Calculated properties

An O atom (bonded to 2 Ga and 1 Zn at 1.83 to 1.96 Å) in am-InGaZnO4 (no defects, quench #8) was studied in r2SCAN with semicore states (remark: such values missed their lab check; a learned potential made the glass), where its quadrupole coupling C_Q of ¹⁷O equals 4.55 MHz.